{"compound": "P-6c2 BaTiSi3O9(0001) on I-42d CdSnP2(101)", "method": "r2SCAN+rVV10 with HSE06 band edges", "valence band lineup (BaTiSi3O9 measured from CdSnP2) [eV]": -2.66, "conduction band lineup (BaTiSi3O9 measured from CdSnP2) [eV]": 1.21}
{"compound": "trigonal MgCl2(0001) on rhombohedral KPrO2(0001)", "method": "r2SCAN+rVV10", "W_sep [J m-2]": 0.155, "d_min (film–substrate) [angstrom]": 3.42, "interface dipole potential [eV]": 0.262}